According to r²SCAN, dissolved Sn in RuAl (space group Pm-3m) (rich limits set by the pure elements or spontaneous vacancies, ignoring other compounds) (remark: this method missed its lab check; may not be converged with the cell's size; this route is in doubt) has an equilibrium activation energy Q for diffusion via Ru vacancies in the Ru-rich limit, measured from its lowest-energy site of 5.18 eV and an equilibrium activation energy for diffusion by the Ru vacancy mechanism, relative to its most stable site (Al-rich limit) of 2.54 eV.